Relaxed structures from a DFT study of Sb on As's site at the As core of the perfect 60° dislocation in GaAs (F-43m)

They can include metastable forms and reference structures, such as a clean host or a free molecule. Learned potentials proposed many of the starting structures, and made any amorphous part.

The defect in the dipole's cell (As287Ga288Sb), relaxed in r2SCAN:
576
Lattice="18.9511 -19.7375 -0.8986 22.6495 19.7375 0.508 0 0 16.0337" pbc="T T T"
As 24.824 -0.432 -0.227
As 23.016 -3.706 0.013
Ga 18.337 -2.879 -0.001
Ga 25.322 -2.868 0.016
Ga 23.181 -6.169 0.142
As 16.101 -3.754 0.086
As 20.643 -16.859 0.21
Ga 23.023 -16.021 0.207
As 23.189 -13.555 0.237
As 25.608 -10.271 0.232
Ga 20.929 -9.451 0.223
As 20.875 -6.99 0.164
As 27.959 -6.918 0.207
Ga 16.269 -6.194 0.224
As 30.336 -3.433 0.19
Ga 16.122 -16.035 0.269
As 16.277 -13.581 0.327
Ga 25.552 -12.764 0.252
Ga 18.581 -12.74 0.266
As 18.625 -10.284 0.267
Ga 27.954 -9.438 0.272
Ga 30.3 -5.99 0.273
Ga 14.071 -9.48 0.386
As 14.013 -7.058 0.39
Ga 11.642 -3.015 0.419
As 11.128 -0.64 0.381
As 11.788 -10.291 0.512
Ga 32.874 -2.738 0.495
Ga 9.477 -6.375 0.622
As 7.163 -7.053 0.725
As 9.471 -3.995 0.747
As 40.425 -0.436 0.664
As 33.498 -0.317 0.739
Ga 35.91 0.446 0.695
As 36.46 2.868 0.839
Ga 5.154 -2.88 0.874
Ga 1.195 0.443 1.048
Ga 32.139 3.97 1.008
Ga 34.447 7.042 0.961
As 5.66 -0.467 1.07
Ga 8.077 0.192 1.052
Sb 8.865 2.724 1.135
As 29.903 3.111 1.144
As 32.133 6.358 1.061
Ga 27.563 7.075 1.241
Ga 29.816 10.278 1.164
Ga 11.491 3.49 1.28
As 11.343 6.027 1.254
Ga 13.669 6.946 1.328
As 13.667 9.461 1.276
As 27.523 9.495 1.258
Ga 16.01 10.281 1.35
Ga 25.327 13.581 1.34
Ga 25.447 3.744 1.413
As 18.409 6.154 1.409
As 25.315 6.188 1.353
Ga 20.714 6.983 1.404
As 20.67 9.444 1.377
Ga 22.974 10.279 1.352
As 23.024 12.735 1.381
As 16.067 12.767 1.355
Ga 18.427 13.561 1.398
As 25.491 16.031 1.42
As 14.449 -0.544 1.546
As 16.263 2.838 1.466
As 23.213 2.861 1.505
Ga 18.563 3.688 1.493
As 18.621 16.024 1.459
Ga 20.995 16.865 1.466
Ga 16.678 0.388 1.668
Ga 23.62 0.422 1.733
As 21.365 -0.439 1.751
As 28.274 -0.355 1.775
As 19.521 -3.715 2.025
Ga 21.795 -2.879 1.987
As 26.605 -3.654 2.064
Ga 14.934 -2.93 2.072
Ga 28.949 -2.768 2.123
Ga 30.269 0.906 2.07
Ga 19.534 -16.021 2.223
Ga 22.04 -12.732 2.244
As 22.094 -10.266 2.23
Ga 24.424 -9.449 2.225
As 17.422 -7.013 2.228
As 24.389 -6.973 2.162
Ga 19.7 -6.17 2.16
Ga 26.717 -6.134 2.187
As 17.198 -16.882 2.259
As 19.711 -13.563 2.263
Ga 15.183 -12.728 2.346
As 29.12 -10.315 2.296
Ga 17.485 -9.459 2.276
As 31.477 -6.883 2.309
As 15.201 -10.294 2.375
Ga 12.872 -6.266 2.412
As 12.751 -3.853 2.399
Ga 10.642 -9.526 2.539
Ga 33.855 -6.12 2.455
As 34.014 -3.635 2.506
As 10.617 -7.129 2.599
Ga 36.451 -2.862 2.57
As 36.969 -0.432 2.686
Ga 39.351 0.422 2.677
Ga 6.073 -6.216 2.755
Ga 8.459 -3.127 2.807
Ga 32.571 0.733 2.788
As 6.152 -3.787 2.856
Ga 35.464 3.789 2.863
As 35.542 6.21 2.944
As 2.263 -0.414 3.049
As 33.172 3.087 2.981
As 9.037 -0.766 3.105
Ga 4.641 0.436 3.086
As 5.178 2.869 3.123
Ga 30.998 7.115 3.088
As 30.967 9.516 3.146
Ga 7.602 3.659 3.228
Ga 28.762 3.906 3.165
As 7.752 6.139 3.18
As 28.719 6.312 3.227
Ga 10.145 6.892 3.238
As 12.712 2.71 3.336
As 24.113 9.455 3.348
Ga 12.489 10.324 3.26
Ga 26.394 10.303 3.279
As 26.424 12.737 3.328
Ga 13.154 0.231 3.432
As 26.599 2.915 3.423
Ga 15.018 3.641 3.439
As 14.888 6.128 3.357
As 21.885 6.16 3.413
Ga 17.213 6.971 3.4
Ga 24.163 7.007 3.362
As 17.183 9.448 3.363
Ga 19.512 10.266 3.382
As 19.572 12.731 3.399
Ga 21.901 13.565 3.395
Ga 24.429 16.889 3.442
As 19.771 2.859 3.523
Ga 22.043 3.705 3.494
As 22.094 16.023 3.461
As 17.901 -0.445 3.72
Ga 20.16 0.413 3.714
Ga 27.043 0.499 3.726
As 24.823 -0.432 3.781
As 23.016 -3.706 4.021
Ga 18.337 -2.879 4.007
Ga 25.321 -2.868 4.024
As 16.102 -3.753 4.095
As 20.63 -16.859 4.225
Ga 23.003 -16.022 4.226
As 23.188 -13.554 4.249
As 25.604 -10.258 4.246
Ga 20.929 -9.45 4.232
As 20.875 -6.99 4.172
As 27.959 -6.916 4.216
Ga 16.269 -6.194 4.232
Ga 23.181 -6.169 4.15
As 30.338 -3.432 4.198
Ga 16.122 -16.035 4.277
As 16.277 -13.581 4.336
Ga 18.581 -12.739 4.275
Ga 25.549 -12.743 4.272
As 18.625 -10.284 4.276
Ga 27.955 -9.435 4.281
Ga 30.301 -5.988 4.282
Ga 14.071 -9.48 4.395
As 14.014 -7.058 4.399
Ga 11.647 -3.024 4.426
As 11.136 -0.65 4.385
As 11.788 -10.291 4.52
Ga 32.877 -2.736 4.503
Ga 9.48 -6.386 4.635
As 7.164 -7.054 4.735
As 40.42 -0.436 4.674
As 33.504 -0.316 4.747
Ga 35.914 0.445 4.702
As 9.48 -4.007 4.763
As 36.461 2.867 4.846
Ga 5.168 -2.861 4.885
Ga 32.139 3.971 5.017
Ga 34.447 7.042 4.97
As 5.707 -0.444 5.084
Ga 8.134 0.326 5.075
Ga 1.19 0.442 5.06
As 32.133 6.359 5.069
As 8.818 2.744 5.178
As 29.903 3.112 5.152
Ga 27.564 7.074 5.25
Ga 29.816 10.277 5.174
Ga 11.362 3.457 5.28
As 11.319 6.006 5.263
Ga 13.657 6.925 5.336
As 13.659 9.447 5.285
As 27.524 9.494 5.267
Ga 25.332 13.587 5.349
Ga 25.447 3.744 5.421
As 18.41 6.154 5.418
As 25.316 6.188 5.362
Ga 20.715 6.984 5.413
As 20.671 9.445 5.386
Ga 16.004 10.273 5.358
Ga 22.975 10.282 5.36
As 23.028 12.738 5.39
As 16.064 12.762 5.364
Ga 18.424 13.558 5.406
As 25.501 16.039 5.429
As 16.269 2.836 5.482
As 23.213 2.861 5.514
Ga 18.566 3.689 5.506
As 18.619 16.022 5.468
Ga 20.993 16.864 5.476
As 14.448 -0.544 5.558
Ga 16.679 0.385 5.678
Ga 23.621 0.422 5.742
As 21.365 -0.439 5.759
As 28.274 -0.357 5.782
As 19.521 -3.715 6.033
Ga 21.795 -2.879 5.995
As 26.605 -3.654 6.072
Ga 14.935 -2.93 6.082
Ga 28.949 -2.769 6.13
Ga 30.268 0.905 6.073
Ga 19.526 -16.02 6.236
As 22.093 -10.264 6.239
Ga 24.42 -9.442 6.238
As 17.422 -7.012 6.236
As 24.388 -6.968 6.173
Ga 19.7 -6.169 6.168
Ga 26.716 -6.134 6.196
As 17.193 -16.882 6.27
As 19.708 -13.562 6.273
Ga 22.038 -12.73 6.252
As 29.118 -10.316 6.304
Ga 17.485 -9.458 6.284
As 31.476 -6.885 6.317
Ga 15.183 -12.728 6.354
As 15.201 -10.295 6.383
Ga 12.873 -6.267 6.422
As 12.753 -3.854 6.41
Ga 10.644 -9.529 6.55
Ga 33.853 -6.121 6.463
As 34.013 -3.636 6.515
As 10.62 -7.132 6.611
Ga 36.449 -2.862 6.579
As 36.966 -0.431 6.697
Ga 39.347 0.422 6.688
Ga 6.076 -6.21 6.763
Ga 8.463 -3.102 6.799
Ga 32.569 0.73 6.793
As 6.159 -3.779 6.863
Ga 35.462 3.788 6.87
As 33.172 3.085 6.989
As 35.542 6.209 6.952
As 9.049 -0.733 7.101
As 2.267 -0.415 7.055
Ga 4.646 0.437 7.085
As 5.199 2.865 7.117
Ga 30.999 7.114 7.098
Ga 7.65 3.619 7.163
Ga 28.762 3.904 7.174
As 7.758 6.114 7.173
As 28.72 6.311 7.236
Ga 10.138 6.891 7.245
As 30.968 9.515 7.155
As 12.671 2.705 7.321
Ga 12.488 10.32 7.268
Ga 26.395 10.306 7.287
As 26.426 12.741 7.336
Ga 13.147 0.234 7.439
As 26.6 2.915 7.431
Ga 14.992 3.637 7.435
As 14.881 6.123 7.365
As 21.886 6.161 7.422
Ga 17.209 6.967 7.408
Ga 24.164 7.008 7.37
As 17.181 9.445 7.371
As 24.114 9.457 7.357
Ga 19.51 10.264 7.39
As 19.571 12.73 7.407
Ga 21.901 13.564 7.403
Ga 24.431 16.889 7.449
As 19.773 2.859 7.534
Ga 22.045 3.705 7.503
As 22.095 16.022 7.469
As 17.901 -0.446 7.73
Ga 20.161 0.412 7.723
Ga 27.045 0.499 7.733
As 24.825 -0.431 7.789
As 23.015 -3.702 8.03
Ga 18.338 -2.879 8.016
Ga 25.322 -2.868 8.032
As 16.103 -3.754 8.104
As 20.639 -16.859 8.227
Ga 23.019 -16.025 8.224
As 25.606 -10.27 8.248
Ga 20.927 -9.448 8.24
As 20.874 -6.988 8.18
As 27.958 -6.918 8.224
Ga 16.27 -6.194 8.241
Ga 23.179 -6.164 8.159
As 30.335 -3.434 8.207
Ga 16.116 -16.034 8.286
As 16.275 -13.58 8.345
As 23.189 -13.557 8.253
Ga 25.553 -12.762 8.269
Ga 18.578 -12.738 8.283
As 18.624 -10.282 8.284
Ga 27.953 -9.438 8.288
Ga 30.3 -5.991 8.29
Ga 14.072 -9.481 8.404
As 14.015 -7.059 8.408
Ga 11.646 -3.02 8.434
As 11.137 -0.646 8.401
As 11.791 -10.295 8.529
Ga 32.873 -2.738 8.512
Ga 9.477 -6.374 8.638
As 7.164 -7.052 8.742
As 40.424 -0.437 8.681
Ga 35.908 0.446 8.712
As 9.473 -3.991 8.761
As 33.496 -0.317 8.756
Ga 5.17 -2.858 8.892
As 36.456 2.868 8.856
Ga 32.139 3.969 9.025
Ga 34.448 7.038 8.978
As 5.707 -0.442 9.089
Ga 8.135 0.325 9.084
Ga 1.195 0.443 9.064
As 32.134 6.357 9.078
As 8.824 2.739 9.155
As 29.904 3.11 9.161
Ga 29.817 10.279 9.181
Ga 11.359 3.45 9.287
As 11.316 6.003 9.269
Ga 13.653 6.923 9.345
Ga 27.564 7.076 9.258
As 13.658 9.446 9.293
As 27.524 9.495 9.275
Ga 25.45 3.744 9.43
As 18.408 6.153 9.426
As 25.317 6.189 9.37
Ga 20.714 6.983 9.421
As 20.671 9.444 9.394
Ga 16.003 10.272 9.366
Ga 22.975 10.282 9.369
As 23.028 12.738 9.398
As 16.063 12.76 9.372
Ga 18.424 13.557 9.414
Ga 25.332 13.588 9.357
As 25.502 16.04 9.437
As 16.256 2.835 9.481
As 23.216 2.861 9.521
Ga 18.558 3.687 9.51
As 18.62 16.021 9.476
Ga 20.994 16.864 9.483
As 14.447 -0.544 9.564
Ga 16.676 0.386 9.686
As 21.366 -0.439 9.768
As 28.274 -0.355 9.791
Ga 23.621 0.422 9.75
As 19.521 -3.715 10.043
Ga 21.796 -2.879 10.005
As 26.605 -3.654 10.081
Ga 14.934 -2.93 10.089
Ga 28.949 -2.768 10.139
Ga 30.269 0.906 10.088
Ga 19.527 -16.02 10.236
As 22.093 -10.264 10.245
Ga 24.42 -9.442 10.237
As 17.423 -7.012 10.246
As 24.388 -6.968 10.177
Ga 19.7 -6.169 10.177
Ga 26.716 -6.134 10.203
As 17.194 -16.882 10.275
As 19.708 -13.562 10.279
Ga 22.038 -12.73 10.256
As 29.118 -10.317 10.311
Ga 17.485 -9.458 10.294
As 31.476 -6.886 10.325
Ga 15.183 -12.728 10.364
As 15.201 -10.294 10.393
Ga 12.873 -6.266 10.429
As 12.752 -3.853 10.417
Ga 33.853 -6.121 10.471
As 34.013 -3.636 10.522
Ga 10.644 -9.528 10.554
As 10.619 -7.131 10.611
Ga 36.449 -2.862 10.586
As 36.967 -0.432 10.703
Ga 39.348 0.422 10.693
Ga 6.075 -6.211 10.771
Ga 8.46 -3.101 10.806
Ga 32.571 0.733 10.806
As 6.158 -3.78 10.871
Ga 35.463 3.788 10.882
As 33.171 3.087 10.999
As 35.542 6.21 10.962
As 9.044 -0.733 11.112
As 2.267 -0.415 11.062
Ga 4.645 0.436 11.089
As 5.198 2.865 11.122
Ga 7.65 3.618 11.137
Ga 30.999 7.115 11.105
Ga 28.763 3.906 11.182
As 7.758 6.114 11.177
As 28.72 6.312 11.244
As 30.967 9.515 11.163
As 12.671 2.704 11.329
Ga 10.137 6.891 11.251
Ga 12.488 10.32 11.276
Ga 26.396 10.305 11.295
As 26.426 12.741 11.345
Ga 13.147 0.232 11.448
As 26.6 2.915 11.44
Ga 14.992 3.636 11.442
As 14.882 6.123 11.373
As 21.886 6.161 11.429
Ga 17.209 6.967 11.416
Ga 24.164 7.008 11.378
As 17.181 9.445 11.379
As 24.114 9.457 11.365
Ga 19.51 10.264 11.398
As 19.571 12.73 11.416
Ga 21.901 13.565 11.411
As 19.774 2.859 11.536
Ga 22.046 3.705 11.508
As 22.095 16.023 11.477
Ga 24.431 16.889 11.456
As 17.901 -0.446 11.737
Ga 20.161 0.412 11.731
Ga 27.043 0.499 11.743
As 24.824 -0.432 11.798
As 23.016 -3.706 12.039
Ga 18.337 -2.879 12.025
Ga 25.322 -2.868 12.041
As 16.102 -3.754 12.112
As 20.631 -16.859 12.23
Ga 23.005 -16.022 12.222
As 25.604 -10.256 12.25
Ga 20.929 -9.45 12.248
As 20.875 -6.99 12.189
As 27.959 -6.916 12.232
Ga 16.269 -6.193 12.249
Ga 23.181 -6.169 12.168
As 30.338 -3.432 12.215
Ga 16.122 -16.035 12.295
As 23.188 -13.554 12.258
Ga 18.581 -12.739 12.292
Ga 25.548 -12.741 12.265
As 18.625 -10.284 12.293
Ga 27.955 -9.435 12.296
Ga 30.301 -5.988 12.298
As 16.277 -13.581 12.353
Ga 14.071 -9.479 12.413
As 14.014 -7.057 12.417
Ga 11.646 -3.021 12.442
As 11.135 -0.646 12.409
As 11.788 -10.29 12.537
Ga 32.877 -2.736 12.52
Ga 9.479 -6.385 12.64
As 7.163 -7.054 12.75
As 40.42 -0.436 12.688
Ga 35.914 0.445 12.719
As 9.477 -4.006 12.757
As 33.504 -0.316 12.764
Ga 5.169 -2.862 12.901
As 36.461 2.867 12.865
Ga 32.139 3.971 13.035
Ga 34.447 7.042 12.987
As 5.704 -0.445 13.094
Ga 8.127 0.329 13.094
Ga 1.19 0.442 13.07
As 8.818 2.744 13.133
As 32.133 6.359 13.086
As 29.903 3.112 13.169
Ga 29.816 10.277 13.189
Ga 11.364 3.457 13.295
As 11.319 6.006 13.276
Ga 27.564 7.074 13.266
As 13.659 9.447 13.301
As 27.523 9.494 13.283
Ga 25.447 3.744 13.438
As 18.411 6.154 13.433
As 25.316 6.188 13.379
Ga 13.658 6.925 13.354
Ga 20.715 6.984 13.428
As 20.671 9.445 13.402
Ga 16.004 10.273 13.375
Ga 22.975 10.282 13.376
As 23.028 12.738 13.406
As 16.064 12.762 13.38
Ga 18.424 13.558 13.423
Ga 25.332 13.587 13.365
As 25.501 16.039 13.445
As 16.272 2.836 13.481
As 23.214 2.861 13.53
Ga 18.568 3.688 13.513
As 18.619 16.022 13.484
Ga 20.993 16.864 13.491
As 14.447 -0.543 13.573
Ga 16.677 0.386 13.693
As 21.365 -0.439 13.776
As 28.274 -0.357 13.799
Ga 23.621 0.422 13.758
Ga 21.795 -2.88 14.013
As 19.521 -3.715 14.051
As 26.605 -3.655 14.089
Ga 14.933 -2.929 14.098
Ga 28.949 -2.769 14.147
Ga 30.269 0.905 14.091
Ga 19.534 -16.021 14.248
As 24.389 -6.973 14.188
Ga 19.7 -6.17 14.185
Ga 26.717 -6.135 14.212
As 17.199 -16.882 14.286
As 19.711 -13.563 14.288
Ga 22.04 -12.732 14.264
As 22.094 -10.266 14.255
As 29.12 -10.315 14.32
Ga 17.486 -9.459 14.302
Ga 24.423 -9.449 14.251
As 17.422 -7.013 14.254
As 31.477 -6.883 14.333
Ga 15.183 -12.729 14.372
As 15.202 -10.295 14.401
Ga 12.871 -6.263 14.438
As 12.749 -3.85 14.428
Ga 33.855 -6.119 14.48
As 34.014 -3.635 14.531
Ga 10.642 -9.524 14.565
As 10.616 -7.127 14.623
Ga 36.45 -2.861 14.595
As 36.968 -0.431 14.714
Ga 39.35 0.422 14.704
Ga 6.074 -6.214 14.778
Ga 8.469 -3.129 14.802
Ga 32.57 0.731 14.811
As 6.158 -3.784 14.878
Ga 35.463 3.789 14.888
As 33.172 3.086 15.007
As 35.542 6.21 14.969
As 9.051 -0.771 15.095
As 2.261 -0.415 15.068
Ga 4.638 0.435 15.089
As 5.179 2.868 15.117
Ga 7.601 3.663 15.069
Ga 30.998 7.115 15.114
Ga 28.762 3.904 15.191
As 7.751 6.142 15.168
As 30.967 9.516 15.171
As 12.714 2.712 15.323
As 28.72 6.311 15.253
Ga 10.145 6.892 15.258
Ga 12.49 10.324 15.284
Ga 26.394 10.304 15.303
As 26.599 2.914 15.448
Ga 15.019 3.641 15.439
As 14.888 6.128 15.382
As 21.885 6.161 15.438
Ga 17.213 6.971 15.423
Ga 24.163 7.007 15.387
As 17.183 9.448 15.388
As 24.113 9.456 15.373
Ga 19.512 10.266 15.406
As 19.572 12.731 15.424
As 26.425 12.738 15.353
Ga 21.901 13.565 15.419
Ga 13.148 0.234 15.458
As 19.771 2.859 15.547
Ga 22.043 3.705 15.518
As 22.094 16.023 15.485
Ga 24.429 16.888 15.463
As 17.901 -0.445 15.746
Ga 20.16 0.412 15.739
Ga 27.044 0.499 15.75
